Q: What does r²SCAN give for MnGa2AlS6 [C2/c]?
A: The manganese 3d occupation number per atom is 5.2, the Mn 3d-band center vs. VBM (occupied states) is -3.27 eV, the gallium 4s occupation number per atom is 0.9, the Ga 4s-band center vs. VBM (occupied states) is -8.23 eV, the gallium 4p occupation number per atom is 1.7 and the aluminum 3p occupation number per atom is 1.7.